First-principles data

r2SCAN+rVV10 gives Y substituting for Bi in rhombohedral Bi2Se3 (R-3m) (1 in 14) an energy of substitution of -4.26 eV.
PET-OMat-S (machine-learned potential) predicts that Nb incorporated on the Mo sublattice in Ti$_2$WMoTe$_8$ (Pmm2) (1 out of 4) (remark: doubtful: it includes the strain energy of another functional's geometry) has an energy of substitution of -0.65 eV.
MACE-MPA-0 (machine-learned potential) predicts that Sb incorporated on the Bi sublattice (3-fold site) in Bi$_4$As$_3$ (R$\bar{3}$m) (1 out of 16) (remark: doubtful: it relaxed to a cell whose proportions differ from the given one's by over 8%) has an energy of substitution of -0.12 eV.
r2SCAN predicts that Mg incorporated on the Zn sublattice in HfPd$_9$Zn$_2$ (P4/mmm) (1 out of 4) has an energy of substitution of -0.55 eV.
r2SCAN gives Cu incorporated on the Cr sublattice in Ti$_2$CrIr$_2$CoGa$_2$ (P$\bar{4}$m2) (1 out of 4) an energy of substitution of -0.40 eV.
HSE06 predicts that F substituting for N (next to 4 Hf, 1 Nb and 1 Zr) in HfZr3NbN5 (I4mm) (1 in 25) (remark: doubtful) has an energy of substitution of 0.18 eV.
PBEsol gives P incorporated on the As sublattice (next to 1 Ga and 3 In) in In$_2$GaAlAs$_4$ (Pm) (1 out of 16) an energy of substitution of -0.14 eV.
SCAN+rVV10 gives Fe substituting for Ru in RuAl6 (Cmcm) (1 in 4) (remark: doubtful: it includes the strain energy of another functional's geometry) an energy of substitution of 1.52 eV.